Sr2SbBr in I4_1/amd by vdW-DF2 => bulk modulus 28 GPa
Ca7Ba2Se3Te6 in Cm by PET-MAD-S 1.6 (machine-learned potential) => bulk modulus 41 GPa
InAgKCl6 in C2 by PET-OMAD-S (machine-learned potential) => bulk modulus 15 GPa
Co9Y2Lu in R-3m by SevenNet-0 (machine-learned potential) => bulk modulus 111 GPa
InBi2S4I in C2/m by MACE-MPA-0 (machine-learned potential) => bulk modulus 27 GPa
CuCs2Fr2Br3 in Cmmm by DFT-PBEsol => bulk modulus 11 GPa
SrZnSi in P-6m2 by PET-OMat-S (machine-learned potential) => bulk modulus 49 GPa
K2LiRhH6 in Fm-3m by DFT-HSE06 => bulk modulus 33 GPa
Al2ZnMgIr4 in I4/mmm by DFT-r2SCAN => bulk modulus 222 GPa
BaSrRh2Co2Sn4 in Imma by PET-OMat-S (machine-learned potential) => bulk modulus 75 GPa
Ra2GeO4 in I4/mmm by PET-MAD-S 1.6 (machine-learned potential) => bulk modulus 81 GPa
HfSc4N4 in I4/m by PET-OMat-S (machine-learned potential) => bulk modulus 163 GPa
ZrHfBa2F12 in C222 by DFT-PBEsol => bulk modulus 76 GPa
ordered WS1.5Te0.5 in P2/m by MACE-MPA-0+D3(BJ) (machine-learned potential) => bulk modulus 69 GPa
Al5Ni2Ti4 in P2/m by MACE-MPA-0 (machine-learned potential) (remark: doubtful: it relaxed to a cell whose proportions differ from the given one's by over 8%) => bulk modulus 113 GPa
CoRhP in P4/nmm by PET-OMat-S (machine-learned potential) => bulk modulus 224 GPa
Rb8SeSTe2 in P2/m by MACE-MPA-0+D3(BJ) (machine-learned potential) => bulk modulus 15 GPa
ZnTi2O in Cmcm by DFT-PBEsol => bulk modulus 162 GPa
NiCo7 in Fm-3m by PET-OMat-S (machine-learned potential) => bulk modulus 170 GPa
ZnCd3S3Te in Pm by DFT (LDA) => bulk modulus 71 GPa
Co5Al3 in Cmmm by EAM (force field) => bulk modulus 133 GPa
InCdLiSe3 in P1 by DFT-r2SCAN => bulk modulus 38 GPa
CoCdO2 in P4/mmm by DFT-PBEsol => bulk modulus 167 GPa
NiPd2F8 in C2/m by DFT-PBEsol (remark: not the ground state) => bulk modulus 68 GPa
AuPd7 in Fm-3m by EAM (force field) => bulk modulus 187 GPa
Al2AsSb in Pm by DFT-PBEsol => bulk modulus 61 GPa
CaY2Zn2 in P4/mbm by PET-OMAD-S (machine-learned potential) => bulk modulus 46 GPa
NiCo3 in I4/mmm by DFT-PBEsol => bulk modulus 240 GPa
BiIrZr6Sb in P-6 by PET-OMat-S (machine-learned potential) => bulk modulus 109 GPa
Pt2ZrSr in P4/mmm by PET-MAD-S 1.6 (machine-learned potential) => bulk modulus 89 GPa
Al4CdAs2P2S in Pm by PET-OMAD-S (machine-learned potential) => bulk modulus 72 GPa
CuPt4 in I4/m by EAM (force field) => bulk modulus 273 GPa